First-principles data

[r2SCAN on r2SCAN+rVV10 geometries] Si0.5Ge0.5(100), with OH on each dimer's Si and H on its Ge, on alternate sides of the row, intact adsorbed HfCl4, coverage 0.82 per nm² (remark: one random arrangement of the alloy): vacuum level with the adsorbate relative to that of the adsorbate-free surface = 0.79 eV
[r2SCAN on r2SCAN+rVV10 geometries] bare GaAs(110) surface, adsorbed product of the step SiH3(NiPr2) → SiH3* + NiPr2*, adsorption density 0.74 nm⁻² (remark: the product may have lower forms): vacuum level with the adsorbate relative to that of the adsorbate-free surface = -0.31 eV
[r2SCAN on r2SCAN+rVV10 geometries] amorphous SiO2 bearing 2.1 trimethylsiloxy (OSiMe3) groups and 2.1 OH per nm², reacted CO (turned into C2H3O (with CH3 from the slab, on Si)), adsorption density 0.69 nm⁻² (remark: one small patch, and a learned potential made the glass; the surface is metastable, as it has a lower form; other products may be lower): vacuum level with the adsorbate relative to that of the adsorbate-free surface = 0.42 eV
[r2SCAN on r2SCAN+rVV10 geometries] HfO2(-111) (monoclinic, fluorinated, F coverage 18.3 nm⁻²), intact adsorbed Si2H6, adsorption density 0.76 nm⁻² (remark: the surface is metastable, as it has a lower form): vacuum level with the adsorbate relative to that of the adsorbate-free surface = -0.46 eV
[r2SCAN on r2SCAN+rVV10 geometries] clean (0001)-oriented α-Al2O3 surface, intact adsorbed CH3F, adsorption density 0.73 nm⁻²: vacuum level with the adsorbate relative to that of the adsorbate-free surface = -0.51 eV
[r2SCAN on r2SCAN+rVV10 geometries] hydroxylated w-ZnO(10-10), 3.0 OH_t + 3.0 OH_b + 3.0 H2O per nm², reacted acetic acid (split into C2H3O2 (on Zn) and H (on O)), adsorption density 0.75 nm⁻² (remark: other products may be lower): vacuum level with the adsorbate relative to that of the adsorbate-free surface = -0.07 eV
[r2SCAN on r2SCAN+rVV10 geometries] clean rutile TiO2(110), adsorbed product of the step H2O → OH* + H* (H2O dissociates at a bond to H), adsorption density 0.87 nm⁻² (remark: the product may have lower forms): vacuum level with the adsorbate relative to that of the adsorbate-free surface = -0.50 eV
[r2SCAN on r2SCAN+rVV10 geometries] bare In0.5Ga0.5As(110) surface, reacted SF6 (split into F3S (with no bond to the surface), F (on In), F (on As) and F (on Ga)), adsorption density 0.69 nm⁻² (remark: the alloy is an ordered stand-in; other products may be lower): vacuum level with the adsorbate relative to that of the adsorbate-free surface = -0.01 eV
[r2SCAN on r2SCAN+rVV10 geometries] β-Si3N4(0001) termination carrying 6.0 NH2 + 6.0 NH per nm², adsorbed product of the step Hf-N-H* + TiCl4 → Hf-N-TiCl3* + HCl (earlier: HfCl4 binds at N-H and loses Cl as HCl, then NH3 replaces the grafted group's Cl with NH2, releasing HCl (three times)), adsorption density 0.67 nm⁻² (remark: the product may have lower forms): vacuum level with the adsorbate relative to that of the adsorbate-free surface = 1.84 eV
[r2SCAN on r2SCAN+rVV10 geometries] Si(100)-(2×1):H,OH with one of each on every dimer and all OH along the same edge of the row, reacted PCl3 (split into Cl2P (on Si) and Cl (on Si)), adsorption density 0.85 nm⁻² (remark: the surface is metastable, as it has a lower form; other products may be lower): vacuum level with the adsorbate relative to that of the adsorbate-free surface = 0.44 eV
[r2SCAN on r2SCAN+rVV10 geometries] bare AlN(10-10), reacted BF3 (split into BF2 (on Al and N) and F (on Al)), coverage 1.08 per nm² (remark: other products may be lower): vacuum level with the adsorbate relative to that of the adsorbate-free surface = 0.69 eV
[r2SCAN on r2SCAN+rVV10 geometries] bare Cu2O(111) surface, reacted Si2Cl6 (split into Cl4Si2 (on Cu and O) and 2 × Cl (on Cu)), adsorption density 0.81 nm⁻² (remark: another termination may be more stable; the surface is metastable, as it has a lower form; other products may be lower): vacuum level with the adsorbate relative to that of the adsorbate-free surface = 0.30 eV